First-principles data

At the DFT-HSE06 level, FeNb2S6 [No. 12] shows a magnetization M of 0.2 μ_B/atom.
According to DFT-r2SCAN, the (100) surface of CdTe [Pnma] (14.1 Å film) has a specific surface energy of 0.1 J/m^2.
At the DFT-r2SCAN level, Mo at the Si position (MoSi) in cubic CaO3Si perovskite [No. 221] (1 in every 8 substituted) shows a total spin magnetic moment of the cell of 2 μ_B.
At the DFT-HSE06 level, Zn at the Ge position (ZnGe) in rhombohedral GeTe (1 in every 16 substituted) (remark: doubtful: it includes the strain energy of another functional's geometry) shows a substitutional energy of -0.5 eV.
According to DFT-PBEsol, C2Hf2SiZr2 [No. 63] has a polycrystalline longitudinal elastic wave velocity v_l of 5.931 km s⁻¹, a transverse wave speed c_T in a polycrystalline solid of 3.415 km s⁻¹ and a Debye temperature from elastic constants of 453.5 K.
According to DFT (LDA), Au2PtZn [No. 99] has a bulk modulus of 203 GPa.
At the DFT-PBEsol level, the (001) surface of Ag4Al3 [I4/mmm] (13.9 Å film) shows a N(E) within ~0.2 eV of E_F of 0.471 states/eV per atom.
According to DFT-r2SCAN, AgAl6In5Ti4 [No. 69] has an average bond length from In to its 12 closest atoms of 2.938 Å.
According to HSE06+D3(BJ), I2PTa2Te7 [No. 1] (distant dopant pair) (remark: doubtful) has a theoretical width of the largest electronic gap close to E_F of 0.224 eV.
According to DFT-PBEsol, Cd3SSe3Zn [No. 38] has a density ρ of 5.401 g/cc, an average distance from each atom to its closest neighbor of 2.512 Å, a length of lattice vector a of 4.156 Å, a cell length b of 8.396 Å, a lattice parameter c of 11.84 Å and an average bond length from Se to its 4 closest atoms of 2.588 Å.
According to DFT-HSE06, AuFePd3(001) [No. 15] (9.0 Å slab) has a theoretical electronic band gap of 0.0 eV.
According to SG4, Zn at the Pt position (ZnPt) in CaIn5Pt [No. 123] (1 in every 4 substituted) (remark: doubtful: it includes the strain energy of another functional's geometry) has a substitutional energy of 1.9 eV.